Calculated properties

Crystal; Space group; System; Theory; Remark; Result; experimental value
Cd5S4Se; R3m, no. 160; (11-20) surface, 6.2 Å thick; r2SCAN; -; CBM depth below vacuum 3.91 eV; -
Al2PSb; R3m; (11-20) surface, 12.4 Å film; PBE; -; surface energy 0.51 J m⁻²; -
In3Al2GaP5As; P1, no. 1; -; HSE06@PBE; -; theoretical band-gap energy 1.66 eV; -
SnO2; I-42d, no. 122; (110) surface, 10.3 Å thick; r2SCAN; -; valence band maximum below the vacuum level 8.18 eV; SnO2 (P42/mnm): ionisation energy = 7.9 eV (valence band maximum relative to vacuum)
SnGe2N4; P21/m, no. 11; V_Ge^{0} (site 1 of 2), supercell size: 28 atoms; r2SCAN; -; "avg. 1NN radial relaxation around the defect (+ outward, − inward) 0.072 Å; largest displacement magnitude among host-lattice atoms 0.455 Å"; -
HfSn3O8; P2/m; In substituting for Sn (site 2 of 2), 1 in 6; LDA; doubtful: it includes the strain energy of another functional's geometry; energy of substitution 2.03 eV; -
WNb; Cmmm, no. 65; -; LDA; -; theoretical band-gap energy 0.00 eV; -
Ag2In5; C2/m, no. 12; -; r2SCAN; -; DOS within ~0.2 eV of E_F 0.368 states/eV per atom; -
RuIr; R-3m, no. 166; (10-11) surface, 9.4 Å thick; PBE; -; DOS within ~0.2 eV of E_F 1.346 states/eV per atom; -
Ni2SiO4 spinel; -; Ga_Si, dopant: Ga, 25%; PBEsol; -; "a-axis lattice constant 8.061 Å; mean dopant-site bond length (CN = 4) 1.869 Å; atomic volume change ΔΩ/Ω_0 1.496 %"; -
GaAl4AsSb4; P1; (010) surface, 6.5 Å film; HSE06@PBE; -; theoretical minimum vertical band gap 0.889 eV; -
PbCd4Se5; Imm2, no. 44; (100) surface, 6.6 Å thick; optB88-vdW; doubtful: it includes the strain energy of another functional's geometry; surface energy 0.38 J m⁻²; -
WSSe; P-6m2, no. 187; S_i^{0}, 24-atom supercell, referenced to the pure elements; PBEsol; doubtful: it includes the strain energy of another functional's geometry; formation enthalpy 2.67 eV; -
TiTaGe2; Amm2, no. 38; (010) surface, 6.1 Å thick; PBE; -; vacuum work function 3.82 eV; -
CaHgBi; F-43m, no. 216; Mg_Hg, 1 of 8 replaced; PBEsol; -; "a-axis lattice constant 7.150 Å; mean dopant-site bond length (CN = 8) 3.120 Å; atomic volume change ΔΩ/Ω_0 0.154 %"; -
3R-NbS2; -; 2D form, number of layers: 3; PBE+D3(BJ); -; "mean nearest-neighbour distance 2.466 Å; thickness between the outermost atoms 14.99 Å; mean layer spacing 5.923 Å"; -